Calculated properties

At the DFT (r2SCAN) level, Ca1 Ge1 Ir1 (space group #129) shows a R(450 nm) of 37 %, a R(550 nm) of 46 %, a R(633 nm) of 49 % and a R(650 nm) of 49 %. At the r2SCAN+U shifted to the HSE06 gap level, O22 V9 (space group #4) shows a RI at 589 nm (along b) of 2.22, a n (λ = 589 nm, E at 20° to a) of 2.42 and a n (λ = 589 nm, E at 19° to c) of 2.50. According to DFT (r2SCAN), Rh1 Sc1 Zr2 (space group #71) has a product of resistivity and electron mean free path along the least favourable axis of 19.7 ×10⁻¹⁶ Ω m². According to r2SCAN+rVV10, C$_{22}$H$_{40}$N$_{6}$NiO$_{2}$ (space group #2) has a ⟨q$_{Bader}$⟩(N) of -1.23 e, a ⟨q$_{Bader}$⟩(H) of 0.05 e, a ⟨q$_{Bader}$⟩(Ni) of 1.21 e, a ⟨q$_{Bader}$⟩(C) of 0.31 e and a ⟨q$_{Bader}$⟩(O) of -1.29 e. At the DFT (r2SCAN) level, YMg2Ga9 (space group P4/mmm) shows a ⟨q$_{Bader}$⟩(Y) of 1.50 e, a ⟨q$_{Bader}$⟩(Mg) of 1.59 e and a ⟨q$_{Bader}$⟩(Ga) of -0.52 e. At the DFT (r2SCAN) level, MgZn2-type DyTc$_{2}$ shows a hyperbolic window width of 0.00 eV and an average interband ε₂ between 800 and 2500 nm of 68. At the DFT (r2SCAN) level, C3 Mo2 Sc4 Zn3 (space group #15) shows a mean atomic volume of 15.3 A^3/atom. At the r2SCAN+rVV10 level, C11H10O2 (space group P-1) shows a m$_{e}$* of 11.00 m₀. At the r2SCAN+rVV10 level, Ag2 Ba1 Bi2 Sr1 (space group #164) shows a magnitude of the Sr quadrupole coupling constant of 3.19 MHz, a Sr NQR frequency ν$_{NQR}$ (highest line) of 0.531 MHz, a principal component of the electric field gradient at the silver site of 14.1 ×10²¹ V/m², a η$_{Q}$(Ag) of 0.00, a principal component of the electric field gradient at the bismuth site of -32.6 ×10²¹ V/m² and a η$_{Q}$(Bi) of 0.00. According to r2SCAN+rVV10 shifted to the HSE06 gap, C13H19AlCl2N2 (space group C2/c, #15) has a long-wavelength refractive index of 1.64, an electronic dielectric constant of 2.70, a refractive index at 589 nm of 1.67, a birefringence Δn at long wavelengths of 0.114, a Δn at 589 nm of 0.125 and an Abbe number V$_{d}$ of 33. According to DFT (r2SCAN), La3Cu3Zn8 (space group Immm) has an unscreened plasma energy of the conduction electrons of 3.53 eV, a minimum principal-axis bare plasma energy ħω_p,min of 2.87 eV, an energy of the lowest plasmon mode of 12.71 eV, a Q$_{LSP}$ (−ε′/ε″) at 633 nm of 0.47, a solar absorptance α$_{s}$ (opaque) of 33 % and a visible light transmittance of a 10 nm film of 24 %. According to r2SCAN+U, Cr1 O4 Rh1 (space group #65) has a saturation magnetic polarisation J$_{s}$ of 0.21 T and an electron spin polarisation at ε$_{F}$ of 34 %.